First-principles data

r2SCAN meta-GGA run on Zr5Sn3Se in P6_3/mcm finished: averaged Zr self-IFC = 143 N/m, averaged Sn self-IFC = 142 N/m, averaged Se self-IFC = 157 N/m
r²SCAN+U run on VS3O9 in Cc finished: averaged V self-IFC = 236 N/m, averaged S self-IFC = 1011 N/m, averaged O self-IFC = 367 N/m
r2SCAN meta-GGA run on CuSeO4 in C2/c finished: averaged Cu self-IFC = 225 N/m, averaged Se self-IFC = 881 N/m, averaged O self-IFC = 268 N/m
r2SCAN meta-GGA run on BaZn3Sn4O12 in Im-3 finished: averaged Ba self-IFC = 183 N/m, averaged Zn self-IFC = 133 N/m, averaged Sn self-IFC = 398 N/m, averaged O self-IFC = 196 N/m
r2SCAN meta-GGA run on MgHg2 in I4/mmm finished: averaged Mg self-IFC = 36 N/m, averaged Hg self-IFC = 53 N/m
r2SCAN meta-GGA run on LiBaAgGeS4 in I-4 finished: averaged Li self-IFC = 36 N/m, averaged Ag self-IFC = 37 N/m, averaged Ba self-IFC = 68 N/m, averaged Ge self-IFC = 267 N/m, averaged S self-IFC = 120 N/m
r²SCAN+rVV10 run on Sr6TeSe3S2 in C2/m finished: averaged Sr self-IFC = 77 N/m, averaged Te self-IFC = 95 N/m, averaged Se self-IFC = 75 N/m, averaged S self-IFC = 66 N/m
r²SCAN+rVV10 run on Ba2ZnPN in P21/m finished: averaged Ba self-IFC = 77 N/m, averaged Zn self-IFC = 133 N/m, averaged P self-IFC = 91 N/m, averaged N self-IFC = 114 N/m
r²SCAN+rVV10 run on Ba2SnSe3F2 in Pnma finished: averaged Ba self-IFC = 89 N/m, averaged Sn self-IFC = 201 N/m, averaged Se self-IFC = 101 N/m, averaged F self-IFC = 53 N/m
r²SCAN+rVV10 run on BiInTe in Pnma finished: averaged Bi self-IFC = 93 N/m, averaged In self-IFC = 97 N/m, averaged Te self-IFC = 87 N/m
r2SCAN meta-GGA run on Ge(PO4)F in Pnma finished: averaged Ge self-IFC = 484 N/m, averaged P self-IFC = 1036 N/m, averaged O self-IFC = 396 N/m, averaged F self-IFC = 150 N/m
r2SCAN meta-GGA run on calcio-olivine (Ca2SiO4) finished: averaged Ca self-IFC = 148 N/m, averaged Si self-IFC = 721 N/m, averaged O self-IFC = 261 N/m
r²SCAN+rVV10 run on Rb2PdSe2 in Immm finished: averaged Rb self-IFC = 33 N/m, averaged Pd self-IFC = 162 N/m, averaged Se self-IFC = 103 N/m
r2SCAN meta-GGA run on Na5Hf2F13 in C2/m finished: averaged Na self-IFC = 52 N/m, averaged Hf self-IFC = 520 N/m, averaged F self-IFC = 121 N/m
r2SCAN meta-GGA run on Cs2Sr2(CO3)3 in I2_13 finished: averaged Cs self-IFC = 48 N/m, averaged Sr self-IFC = 106 N/m, averaged C self-IFC = 886 N/m, averaged O self-IFC = 371 N/m
r²SCAN+rVV10 run on 4H-SnS2 finished: averaged Sn self-IFC = 181 N/m, averaged S self-IFC = 126 N/m